Calculated properties

When SrB6 (Pm-3m) is calculated with r2SCAN, with independent particles, the extinction coefficient k of the film at 365 nm is 1.00 and the refractive index n of the film at 365 nm is 3.24.